Calculated properties

Within a search for surface states (r2SCAN), Rb₂Pd(NO₂)₂Cl₂ (Cmce, #64) is found to have a calculated extent of unoccupied surface states into the band gap of 0.08 eV, a calculated extension of filled surface states into the gap from the valence band edge of 0.03 eV and a calculated part of the energy gap E_g taken up by surface states of 0.11 eV. RbSnTeCl (Pmn21) was studied in a search for surface states (r2SCAN), where its calculated extent of unoccupied surface states into the band gap equals 0.00 eV, its calculated extension of filled surface states into the gap from the valence band edge equals 0.11 eV and its calculated part of the energy gap E_g taken up by surface states equals 0.11 eV.